| formula | symmetry | system | theory | result |
|---|---|---|---|---|
| orthorhombic Zn2AgPd8(001) surface | Immm | 11.9-Å-thick slab | HSE06 | mean density of states in a window of roughly ±0.2 eV centred on EF 0.408 states/eV per atom |
| orthorhombic Au2TaNbZr | Cmcm | - | r2SCAN | D_calc 13.63 g/cm^3; mean distance to the closest neighbouring atom 2.857 Å; lattice parameter a 4.863 Å; lattice constant b 15.63 Å; lattice constant c 4.867 Å; average distance d_avg from Nb to the 14 nearest atoms 3.087 Å |
| rutile VO2 | P42/mnm | - | PBEsol+DMFT | long-time d-shell moment in the paramagnet (maximum over sites) 0.642 μ_B; maximum short-time (τ = 0) d-shell moment 1.573 μ_B |
| SrGaSiH | P3m1 | - | GW (G0W0 from PBE) | calculated band-gap energy 0.93 eV |